Simulation summary

We ran r2SCAN on interstitial H in amorphous In-Ga-Sn-Zn oxide (In:Ga:Sn:Zn = 2:1:1:2) (mean over O sites bonded to 1 Ga + 1 Sn + 2 Zn) (remark: a learned potential made the glass; not checked against measurements) and found that its energy relative to the average O site (charge +1) is 0.04 eV.
We ran r2SCAN on amorphous indium gallium magnesium oxide (In:Ga:Mg = 1:1:1 in atomic ratio) with interstitial hydrogen (average of (1 In, 1 Ga, 2 Mg)-coordinated O sites) (remark: a learned potential made the glass; not checked against measurements) and found that its energy relative to the average O site (charge +1) is 0.06 eV.
We ran r2SCAN on interstitial H in amorphous In-Sn-Zn oxide (In:Sn:Zn = 4:1:1) (mean over O sites bonded to 3 In + 1 Zn) (remark: a learned potential made the glass; not checked against measurements) and found that its energy relative to the average O site (charge +1) is -0.04 eV.
When hydrogen interstitial (H_i) in amorphous SnO2 (arithmetic mean over O sites with 2-fold coordination by Sn) is calculated with r2SCAN (remark: a learned potential made the glass; not checked against measurements), the energy relative to the average O site (charge +1) is -0.55 eV.